[DFT-PBEsol] cubic Ta (Im3̄m), substitutional yttrium (remark: this method missed its lab check): relaxation volume = 7.6 Å³, slope of the formation energy with tensile biaxial strain in the (110) plane = -94 meV/%, slope of the formation energy with tensile strain under uniaxial stress along [100] = -26 meV/%
[DFT-r2SCAN] monoclinic ZrO2 (P21/c), Ge on Zr's site next to Ge on Zr's site, in its lowest form at each charge (remark: not checked against measurements): relaxation volume (charge +1, Fermi level at the valence band top) = -6.0 Å³, relaxation volume (charge +1, Fermi level at the conduction band bottom) = -5.8 Å³
[DFT-HSE06] 4H-SiC (P63mc), Al on Si's site next to Cl on C's site, in its lowest form at each charge (remark: not checked against measurements): relaxation volume (charge +1, Fermi level at the valence band top) = 13.7 Å³, relaxation volume (charge +1, Fermi level at the conduction band bottom) = 14.1 Å³, slope of the formation energy with tensile biaxial strain in the (001) plane (charge +1, Fermi level at the valence band top) = -447 meV/%, slope of the formation energy with tensile strain under uniaxial stress along [100] (charge +1, Fermi level at the valence band top, minimum over orientations) = -184 meV/%, slope of the formation energy with tensile strain under uniaxial stress along [100] (charge +1, Fermi level at the valence band top, maximum over orientations) = -162 meV/%
[DFT-r2SCAN] cubic AlRh (Pm3̄m), S bound to the Rh vacancy, sulfur with 8 Al and 5 Rh in its coordination shell (remark: rough, from a coarse k-mesh): relaxation volume = 6.0 Å³
[DD-r2SCAN] baddeleyite-type HfO₂, nitrogen in an interstitial position complexed with tin replacing hafnium, lowest-energy configuration for each charge state (remark: not checked against measurements): relaxation volume (charge -1, Fermi level at the valence band top) = 3.5 Å³, relaxation volume (charge -1, Fermi level at the conduction band bottom) = 2.3 Å³, slope of the formation energy with tensile biaxial strain in the (001) plane (charge -1, Fermi level at the valence band top) = -141 meV/%, slope of the formation energy with tensile strain under uniaxial stress along [100] (charge -1, Fermi level at the valence band top) = -44 meV/%
[DD-r2SCAN] zinc-blende Si₀.₅Ge₀.₅, gold replacing silicon, ordered alloy, lowest-energy configuration for each charge state (remark: the spin is unsure; not checked against measurements): relaxation volume (charge -1, Fermi level at the valence band top) = 5.0 Å³, relaxation volume (charge -1, Fermi level at the conduction band bottom) = 7.7 Å³, slope of the formation energy with tensile biaxial strain in the (001) plane (charge -1, Fermi level at the valence band top, minimum over orientations) = -187 meV/%, slope of the formation energy with tensile biaxial strain in the (001) plane (charge -1, Fermi level at the valence band top, maximum over orientations) = 40 meV/%, slope of the formation energy with tensile strain under uniaxial stress along [110] (charge -1, Fermi level at the valence band top, minimum over orientations) = -90 meV/%, slope of the formation energy with tensile strain under uniaxial stress along [110] (charge -1, Fermi level at the valence band top, maximum over orientations) = 19 meV/%
[DFT-r2SCAN] zinc-blende ZnS (F-43m), interstitial N, in the lowest form on its migration path (remark: a rival form or path lies close; not checked against measurements): relaxation volume (charge -1, Fermi level at the valence band top) = 11.3 Å³, relaxation volume (charge -1, Fermi level at the conduction band bottom) = 1.9 Å³
[DFT-HSE06] monoclinic Ga₂O₃, zinc replacing gallium complexed with magnesium replacing gallium, lowest-energy configuration for each charge state (remark: not checked against measurements): relaxation volume (charge -1, Fermi level at the valence band top) = 6.9 Å³, relaxation volume (charge -1, Fermi level at the conduction band bottom) = -0.5 Å³
[DFT-HSE06] corundum (Al₂O₃), magnesium replacing aluminum complexed with germanium replacing aluminum, lowest-energy configuration for each charge state (remark: not checked against measurements): relaxation volume (charge 0) = 5.3 Å³, slope of the formation energy with tensile biaxial strain in the (001) plane (charge 0) = -145 meV/%, slope of the formation energy with tensile strain under uniaxial stress along [100] (charge 0) = -51 meV/%
[DD-r2SCAN] wurtzite OZn (P6₃mc), zinc vacancy defect complexed with gallium replacing zinc, lowest-energy configuration for each charge state (remark: not checked against measurements): relaxation volume (charge +1, Fermi level at the valence band top) = 4.9 Å³, relaxation volume (charge +1, Fermi level at the conduction band bottom) = 7.3 Å³, slope of the formation energy with tensile biaxial strain in the (001) plane (charge +1, Fermi level at the valence band top) = -41 meV/%, slope of the formation energy with tensile strain under uniaxial stress along [100] (charge +1, Fermi level at the valence band top, minimum over orientations) = -19 meV/%, slope of the formation energy with tensile strain under uniaxial stress along [100] (charge +1, Fermi level at the valence band top, maximum over orientations) = -8 meV/%
[HSEsol] rutile O₂Sn (P4₂/mnm), niobium replacing tin complexed with aluminum replacing tin, lowest-energy configuration for each charge state (remark: not checked against measurements): relaxation volume (charge +1, Fermi level at the valence band top) = -8.7 Å³, relaxation volume (charge +1, Fermi level at the conduction band bottom) = -0.1 Å³
[DFT-r2SCAN] wurtzite AlN (P63mc), Ca on Al's site next to Hf on Al's site, in its lowest form at each charge (remark: not checked against measurements): relaxation volume (charge +1, Fermi level at the valence band top) = 19.5 Å³, relaxation volume (charge +1, Fermi level at the conduction band bottom) = 26.2 Å³, slope of the formation energy with tensile biaxial strain in the (001) plane (charge +1, Fermi level at the valence band top) = -396 meV/%, slope of the formation energy with tensile strain under uniaxial stress along [100] (charge +1, Fermi level at the valence band top, minimum over orientations) = -165 meV/%, slope of the formation energy with tensile strain under uniaxial stress along [100] (charge +1, Fermi level at the valence band top, maximum over orientations) = -129 meV/%
[DFT-HSE06] alpha-quartz O₂Si, nitrogen replacing oxygen complexed with hafnium replacing silicon, lowest-energy configuration for each charge state (remark: not checked against measurements): relaxation volume (charge +1, Fermi level at the valence band top) = 10.6 Å³, relaxation volume (charge +1, Fermi level at the conduction band bottom) = 27.4 Å³
[DD-r2SCAN] wurtzite GaN, gallium vacancy defect complexed with iron replacing gallium, lowest-energy configuration for each charge state (remark: the spin is unsure; not checked against measurements): relaxation volume (charge +1, Fermi level at the valence band top) = 6.8 Å³, relaxation volume (charge +1, Fermi level at the conduction band bottom) = 12.8 Å³, slope of the formation energy with tensile biaxial strain in the (001) plane (charge +1, Fermi level at the valence band top) = -163 meV/%, slope of the formation energy with tensile strain under uniaxial stress along [100] (charge +1, Fermi level at the valence band top, minimum over orientations) = -58 meV/%, slope of the formation energy with tensile strain under uniaxial stress along [100] (charge +1, Fermi level at the valence band top, maximum over orientations) = -48 meV/%
[DFT-PBEsol] anatase O₂Ti, potassium in an interstitial position, in the most stable geometry along its diffusion pathway (remark: not checked against measurements): relaxation volume (charge +1, Fermi level at the valence band top) = 16.8 Å³, relaxation volume (charge +1, Fermi level at the conduction band bottom) = 15.6 Å³
[DFT-HSE06] cubic AsB, tantalum in an interstitial position, in the most stable geometry along its diffusion pathway (remark: a rival form or path lies close; not checked against measurements): relaxation volume (charge 0) = 23.1 Å³
[DFT-HSE06] wurtzite BeO, beryllium vacancy defect complexed with gallium replacing beryllium, in the most stable geometry along its diffusion pathway (remark: a rival form or path lies close; not checked against measurements): relaxation volume (charge -1, Fermi level at the valence band top) = 10.9 Å³, relaxation volume (charge -1, Fermi level at the conduction band bottom) = 2.9 Å³
[DFT-r2SCAN] zinc-blende GaP (F-43m), Cd on Ga's site next to O on P's site, in its lowest form at each charge (remark: not checked against measurements): relaxation volume (charge 0) = -8.5 Å³, slope of the formation energy with tensile biaxial strain in the (001) plane (charge 0) = 54 meV/%, slope of the formation energy with tensile strain under uniaxial stress along [110] (charge 0, minimum over orientations) = 19 meV/%, slope of the formation energy with tensile strain under uniaxial stress along [110] (charge 0, maximum over orientations) = 34 meV/%
[HSEsol] bixbyite In₂O₃ (Ia3̄), gallium replacing indium, lowest-energy configuration for each charge state (remark: not checked against measurements): relaxation volume (charge +1, Fermi level at the valence band top) = -6.5 Å³, relaxation volume (charge +1, Fermi level at the conduction band bottom) = -0.9 Å³
[DFT-r2SCAN] tetragonal Al₃Ru₂ (I4/mmm), S bound to the Al vacancy, lowest-energy Al site, S coordinated by 4 Ru and 5 Al (remark: rough, from a coarse k-mesh): relaxation volume = -0.2 Å³
[DFT-r2SCAN] cubic CTi (Fm3̄m), nitrogen diffusing interstitially, stable site: N on an C site with the C kicked out, topmost saddle of the 3D hopping network, N next to 1 C (remark: rough, from a coarse k-mesh): relaxation volume = 7.8 Å³
[DD-r2SCAN] alpha-quartz GeO₂ (P3₁21), oxygen vacancy defect complexed with aluminum replacing germanium, lowest-energy configuration for each charge state (remark: the pair may not be bound; not checked against measurements): relaxation volume (charge -1, Fermi level at the valence band top) = -2.6 Å³, relaxation volume (charge -1, Fermi level at the conduction band bottom) = -10.2 Å³, slope of the formation energy with tensile biaxial strain in the (001) plane (charge -1, Fermi level at the valence band top) = -5 meV/%, slope of the formation energy with tensile strain under uniaxial stress along [100] (charge -1, Fermi level at the valence band top, minimum over orientations) = -14 meV/%, slope of the formation energy with tensile strain under uniaxial stress along [100] (charge -1, Fermi level at the valence band top, maximum over orientations) = 10 meV/%
[DFT-r2SCAN] orthorhombic Rh₂Si (Pnma), rhodium vacancy defect complexed with nitrogen in an interstitial position, vacancy at the Rh 4c site, NN shell Si at 2.47 Å: relaxation volume (192-site supercell) = 1.8 Å³, distance from the defect atom to the nearest Si atom = 1.77 Å, distance from the N defect atom to the center of the vacant site = 1.62 Å, Bader charge of the N defect atom = -1.80 e
[DD-r2SCAN] zinc-blende AsGa, sulfur replacing arsenic complexed with an arsenic-on-gallium antisite defect, lowest-energy configuration for each charge state: relaxation volume (charge +1, Fermi level at the valence band top) = 5.5 Å³, relaxation volume (charge +1, Fermi level at the conduction band bottom) = 23.8 Å³, slope of the formation energy with tensile biaxial strain in the (001) plane (charge +1, Fermi level at the valence band top) = -30 meV/%, slope of the formation energy with tensile strain under uniaxial stress along [110] (charge +1, Fermi level at the valence band top, minimum over orientations) = -68 meV/%, slope of the formation energy with tensile strain under uniaxial stress along [110] (charge +1, Fermi level at the valence band top, maximum over orientations) = 39 meV/%
[DFT-HSE06] ZnTe (F-43m), vacancy of Zn next to a vacancy of Zn, in its lowest form at each charge (remark: the pair may not be bound; not checked against measurements): relaxation volume (charge -3, Fermi level at the valence band top) = -28.0 Å³, relaxation volume (charge -3, Fermi level at the conduction band bottom) = -80.6 Å³, slope of the formation energy with tensile biaxial strain in the (001) plane (charge -3, Fermi level at the valence band top, minimum over orientations) = 69 meV/%, slope of the formation energy with tensile biaxial strain in the (001) plane (charge -3, Fermi level at the valence band top, maximum over orientations) = 94 meV/%, slope of the formation energy with tensile strain under uniaxial stress along [110] (charge -3, Fermi level at the valence band top, minimum over orientations) = 25 meV/%, slope of the formation energy with tensile strain under uniaxial stress along [110] (charge -3, Fermi level at the valence band top, maximum over orientations) = 68 meV/%
[DFT-HSE06] cubic O₃Sc₂, nitrogen replacing oxygen complexed with aluminum replacing scandium, lowest-energy configuration for each charge state (remark: the pair may not be bound; not checked against measurements): relaxation volume (charge -1, Fermi level at the valence band top) = -4.7 Å³, relaxation volume (charge -1, Fermi level at the conduction band bottom) = -6.0 Å³, slope of the formation energy with tensile biaxial strain in the (001) plane (charge -1, Fermi level at the valence band top, minimum over orientations) = 58 meV/%, slope of the formation energy with tensile biaxial strain in the (001) plane (charge -1, Fermi level at the valence band top, maximum over orientations) = 63 meV/%, slope of the formation energy with tensile strain under uniaxial stress along [110] (charge -1, Fermi level at the valence band top, minimum over orientations) = 5 meV/%, slope of the formation energy with tensile strain under uniaxial stress along [110] (charge -1, Fermi level at the valence band top, maximum over orientations) = 39 meV/%
[DFT-HSE06] c-Si, manganese in an interstitial position complexed with substitutional gold, lowest-energy configuration for each charge state: relaxation volume (charge -1, Fermi level at the valence band top) = 13.0 Å³, relaxation volume (charge -1, Fermi level at the conduction band bottom) = 15.8 Å³, slope of the formation energy with tensile biaxial strain in the (001) plane (charge -1, Fermi level at the valence band top) = -100 meV/%, slope of the formation energy with tensile strain under uniaxial stress along [110] (charge -1, Fermi level at the valence band top, minimum over orientations) = -53 meV/%, slope of the formation energy with tensile strain under uniaxial stress along [110] (charge -1, Fermi level at the valence band top, maximum over orientations) = -40 meV/%
[DFT-r2SCAN] diamond (C), substitutional magnesium complexed with substitutional aluminum, lowest-energy configuration for each charge state: relaxation volume (charge -1, Fermi level at the valence band top) = 16.9 Å³, relaxation volume (charge -1, Fermi level at the conduction band bottom) = 16.1 Å³, slope of the formation energy with tensile biaxial strain in the (001) plane (charge -1, Fermi level at the valence band top) = -848 meV/%, slope of the formation energy with tensile strain under uniaxial stress along [110] (charge -1, Fermi level at the valence band top, minimum over orientations) = -578 meV/%, slope of the formation energy with tensile strain under uniaxial stress along [110] (charge -1, Fermi level at the valence band top, maximum over orientations) = -259 meV/%
[DD-r2SCAN] rhombohedral perovskite AlLaO₃, nitrogen replacing oxygen complexed with magnesium replacing aluminum, lowest-energy configuration for each charge state (remark: rough, as the host's stress is far from linear; not checked against measurements): relaxation volume (charge +3, Fermi level at the valence band top) = 18.2 Å³, relaxation volume (charge +3, Fermi level at the conduction band bottom) = 14.2 Å³
[DFT-HSE06] ordered Hf₀.₅Zr₀.₅O₂ (Pc), lanthanum replacing zirconium complexed with aluminum replacing zirconium, ordered alloy, lowest-energy configuration for each charge state (remark: not checked against measurements): relaxation volume (charge -2, Fermi level at the valence band top) = 9.4 Å³, relaxation volume (charge -2, Fermi level at the conduction band bottom) = 6.0 Å³, slope of the formation energy with tensile biaxial strain in the (001) plane (charge -2, Fermi level at the valence band top) = -149 meV/%, slope of the formation energy with tensile strain under uniaxial stress along [100] (charge -2, Fermi level at the valence band top) = -1 meV/%
[DD-r2SCAN] diamond-cubic Ge (Fd-3m), Re on Ge's site, in its lowest form at each charge: relaxation volume (charge -1, Fermi level at the valence band top) = -0.1 Å³, relaxation volume (charge -1, Fermi level at the conduction band bottom) = -7.9 Å³, slope of the formation energy with tensile biaxial strain in the (001) plane (charge -1, Fermi level at the valence band top) = 1 meV/%, slope of the formation energy with tensile strain under uniaxial stress along [110] (charge -1, Fermi level at the valence band top) = 0 meV/%
[DFT-r2SCAN] beta-N₄Si₃, magnesium replacing silicon complexed with aluminum replacing silicon, lowest-energy configuration for each charge state (remark: not checked against measurements): relaxation volume (charge -1, Fermi level at the valence band top) = 11.4 Å³, relaxation volume (charge -1, Fermi level at the conduction band bottom) = 9.1 Å³, slope of the formation energy with tensile biaxial strain in the (001) plane (charge -1, Fermi level at the valence band top) = -388 meV/%, slope of the formation energy with tensile strain under uniaxial stress along [100] (charge -1, Fermi level at the valence band top, minimum over orientations) = -167 meV/%, slope of the formation energy with tensile strain under uniaxial stress along [100] (charge -1, Fermi level at the valence band top, maximum over orientations) = -74 meV/%